Computed values

## CsCuS4 (space group P212121)
r2SCAN+rVV10 results
elastic stiffness constant C44: 5.7 GPa
elastic stiffness constant C55: 11.2 GPa
elastic stiffness constant C66: 11.7 GPa

## CaSb3 (space group No. 2)
r2SCAN+rVV10 results
elastic stiffness constant C24: -1.4 GPa
elastic stiffness constant C25: -1.7 GPa
elastic stiffness constant C26: 5.2 GPa
elastic stiffness constant C34: -1.3 GPa
elastic stiffness constant C35: 14.7 GPa
elastic stiffness constant C36: -3.3 GPa

## ordered Hf0.75Ti0.25P (space group No. 156)
r2SCAN results
elastic stiffness constant C11: 232 GPa
elastic stiffness constant C12: 95.7 GPa
elastic stiffness constant C13: 104 GPa
elastic stiffness constant C33: 272 GPa
elastic stiffness constant C44: 137 GPa
elastic stiffness constant C14: 3.8 GPa

## Fe2Ni8Pd (space group No. 12)
r2SCAN results
elastic stiffness constant C44: 131 GPa
elastic stiffness constant C55: 66.8 GPa
elastic stiffness constant C66: 130 GPa
elastic stiffness constant C15: -17.5 GPa
elastic stiffness constant C25: 3.5 GPa
elastic stiffness constant C35: 22.9 GPa

## MgCoIn (space group Pmmm)
r2SCAN results
elastic stiffness constant C44: 41.2 GPa
elastic stiffness constant C55: 27.5 GPa
elastic stiffness constant C66: 55.4 GPa

## MgGaAl4 (space group No. 65)
r2SCAN results
elastic stiffness constant C44: 28.7 GPa
elastic stiffness constant C55: 43.8 GPa
elastic stiffness constant C66: 37.1 GPa

## La2MoN4 (space group No. 14)
r2SCAN results
elastic stiffness constant C44: 53.0 GPa
elastic stiffness constant C55: 40.5 GPa
elastic stiffness constant C66: 58.7 GPa
elastic stiffness constant C15: -6.4 GPa
elastic stiffness constant C25: 0.2 GPa
elastic stiffness constant C35: 11.5 GPa

## Pd2SbTe2 (space group No. 194)
r2SCAN+rVV10 results
elastic stiffness constant C11: 121 GPa
elastic stiffness constant C12: 77.2 GPa
elastic stiffness constant C13: 42.2 GPa
elastic stiffness constant C33: 86.5 GPa
elastic stiffness constant C44: 34.9 GPa

## MgAg8Ga2 (space group C2/m)
r2SCAN results
elastic stiffness constant C46: -3.9 GPa

## Y3IrIn3Si2 (space group No. 189)
r2SCAN results
elastic stiffness constant C11: 167 GPa
elastic stiffness constant C12: 52.3 GPa
elastic stiffness constant C13: 63.0 GPa
elastic stiffness constant C33: 173 GPa
elastic stiffness constant C44: 79.7 GPa

## IrCu4Zn5 (space group No. 123)
r2SCAN results
elastic stiffness constant C11: 172 GPa
elastic stiffness constant C12: 139 GPa
elastic stiffness constant C13: 135 GPa
elastic stiffness constant C33: 181 GPa
elastic stiffness constant C44: 97.8 GPa
elastic stiffness constant C66: 110 GPa

## Y2Pt6B (space group Fm-3m)
r2SCAN results
remark: elastically unstable
elastic stiffness constant C11: 244 GPa
elastic stiffness constant C12: 160 GPa
elastic stiffness constant C44: -34.1 GPa

## FeGa2Al6 (space group No. 189)
r2SCAN results
elastic stiffness constant C11: 182 GPa
elastic stiffness constant C12: 65.7 GPa
elastic stiffness constant C13: 56.4 GPa
elastic stiffness constant C33: 110 GPa
elastic stiffness constant C44: 41.8 GPa

## Mg2ZnAl (space group No. 38)
r2SCAN results
elastic stiffness constant C44: 22.5 GPa
elastic stiffness constant C55: 38.5 GPa
elastic stiffness constant C66: 32.4 GPa

## SiSe (space group C2)
r2SCAN+rVV10 results
elastic stiffness constant C46: 3.5 GPa

## Fr2Np2O7 (space group No. 12)
r2SCAN results
elastic stiffness constant C46: 0.1 GPa

## VWNi6 (space group Pmm2)
r2SCAN results
elastic stiffness constant C44: 99.4 GPa
elastic stiffness constant C55: 82.5 GPa
elastic stiffness constant C66: 61.0 GPa

## maricite-type AgMgVO4
r2SCAN results
elastic stiffness constant C44: 29.2 GPa
elastic stiffness constant C55: 48.8 GPa
elastic stiffness constant C66: 39.7 GPa

## Y2TiPt2In3 (space group No. 38)
r2SCAN results
elastic stiffness constant C11: 123 GPa
elastic stiffness constant C12: 77.0 GPa
elastic stiffness constant C13: 63.0 GPa
elastic stiffness constant C22: 144 GPa
elastic stiffness constant C23: 78.2 GPa
elastic stiffness constant C33: 183 GPa

## MgGa2TeS6 (space group No. 15)
r2SCAN results
elastic stiffness constant C11: 94.4 GPa
elastic stiffness constant C12: 30.3 GPa
elastic stiffness constant C13: 32.3 GPa
elastic stiffness constant C22: 75.9 GPa
elastic stiffness constant C23: 32.5 GPa
elastic stiffness constant C33: 106 GPa

## Bi2ZnF8 (space group No. 12)
r2SCAN results
elastic stiffness constant C44: 23.0 GPa
elastic stiffness constant C55: 48.3 GPa
elastic stiffness constant C66: 11.6 GPa
elastic stiffness constant C15: 7.3 GPa
elastic stiffness constant C25: 29.5 GPa
elastic stiffness constant C35: 30.7 GPa

## In2Se (space group No. 12)
r2SCAN+rVV10 results
elastic stiffness constant C44: 29.4 GPa
elastic stiffness constant C55: 20.6 GPa
elastic stiffness constant C66: 9.6 GPa
elastic stiffness constant C15: -14.6 GPa
elastic stiffness constant C25: 18.0 GPa
elastic stiffness constant C35: 5.3 GPa

## Pd(BF4)F (space group No. 15)
r2SCAN+rVV10 results
elastic stiffness constant C11: 36.0 GPa
elastic stiffness constant C12: 7.8 GPa
elastic stiffness constant C13: 24.2 GPa
elastic stiffness constant C22: 35.2 GPa
elastic stiffness constant C23: 15.0 GPa
elastic stiffness constant C33: 69.3 GPa

## Fe2Ti3Nb(PO4)6 (space group No. 1)
r2SCAN+U results
elastic stiffness constant C11: 167 GPa
elastic stiffness constant C12: 124 GPa
elastic stiffness constant C13: 111 GPa
elastic stiffness constant C22: 187 GPa
elastic stiffness constant C23: 109 GPa
elastic stiffness constant C33: 207 GPa